PdCo2 (10-10) surface [P-3m1], 11.4 Å thick layer / PBE / surface energy γ 1.85 J/m2
body-centered cubic molybdenum (110) surface, 19.9 Å thick layer / PBEsol / surface energy γ 3.08 J/m2; vs lab value: Mo (Im-3m): mean surface energy = 1.96 J/m² (solid-vapor, at the melting point)
YNi2B2C (yttrium nickel borocarbide) [I4/mmm], (100) surface, 5.3 Å thick layer / r2SCAN (remark: doubtful: it includes the strain energy of another functional's geometry) / surface energy γ 2.38 J/m2
BiCuSeO (100) surface [P4/nmm], 5.9 Å thick layer / PBEsol+D3 (remark: doubtful: it includes the strain energy of another functional's geometry) / surface energy γ 1.05 J/m2
IrPtGeSi (010) surface [P21/m], 5.5 Å thick layer / PET-OMat-S (machine-learned potential) / surface energy γ 1.49 J/m2
FeCoNi (100) surface [C2/m], 18.1 Å thick layer / PET-OMat-S (machine-learned potential) / surface energy γ 1.99 J/m2
lacunar spinel GaTa4Se8 (001) surface, 10.3 Å thick layer / r²SCAN+rVV10 (remark: doubtful: it includes the strain energy of another functional's geometry) / surface energy γ 0.51 J/m2
WFe2Al (110) surface [Fm-3m], 6.2 Å thick layer / r2SCAN (remark: not the ground state; doubtful: it includes the strain energy of another functional's geometry) / surface energy γ 2.70 J/m2
Ti2Mo2CN [I-4m2], (100) surface, 6.3 Å film / PET-OMat-S (machine-learned potential) / surface energy γ 1.83 J/m2
LaAlO3 (lanthanum aluminum oxide) [I4/mcm], (100) surface, 10.8 Å thick layer / SevenNet-0 (machine-learned potential) / surface energy γ 1.18 J/m2
PtGa4 [Ccce], (110) surface, 7.6 Å film / PBEsol / surface energy γ 0.82 J/m2
NbCrGe [P-62m], (10-10) surface, 5.8 Å film / PET-OMAD-S (machine-learned potential) / surface energy γ 2.62 J/m2
MgZrN2 [R-3m], (11-20) surface, 4.8 Å film / PBEsol (remark: doubtful: it includes the strain energy of another functional's geometry) / surface energy γ 3.09 J/m2
TaVC (11-20) surface [P3m1], 4.5 Å thick layer / MACE-MPA-0 (machine-learned potential) / surface energy γ 3.06 J/m2
VWCN (11-20) surface [R3m], 7.6 Å thick layer / PET-MAD-S 1.6 (machine-learned potential) / surface energy γ 2.50 J/m2
MnP-type platinum monogermanide (010) surface, 3.7 Å thick layer / LDA (remark: doubtful: it includes the strain energy of another functional's geometry) / surface energy γ 1.22 J/m2